Computed values

PBE gives Hg4SnGeSe8 [C2] a V/N of 29.2 Å3/atom.

PET-OMAD-S (machine-learned potential) gives Ti4ZnSnN2 [P-6m2] (+1% biaxial strain in the (0001) plane, other dimensions held) a strain-induced change in total energy of 2.745 meV/atom and an avg. in-plane stress (+ = tension) of 3.200 GPa.

rev-vdW-DF2 predicts that WSSe [P$\bar{3}$m1] has a mass per unit volume of 8.353 g cm⁻³, a mean NN distance of 2.462 Å, an a-axis lattice constant of 3.239 Å, a c lattice constant of 12.90 Å and a mean distance d$_{avg}$ of the 6 nearest atoms from the W site of 2.482 Å.

PET-OMAD-S (machine-learned potential) gives In$_2$AlSb$_3$ [P3m1] a bulk modulus B$_0$ of 46 GPa.